DFT results

## W (110), bare, dicarbonyl(methylcyclopentadienyl)(nitrosyl)molybdenum adsorbed on a full inhibitor layer of acetic acid (bound by AcOH → C2H3O2* + ½ H2; 7.4 per nm²), 1.48 nm² cell, gas at 10 Pa
transition-state theory on rev-vdW-DF2//r2SCAN+rVV10 results
remark: not checked against measurements; with estimated vibrations
log10 θ_mol,eq (fractional, non-reactive) at 250 °C: -10.7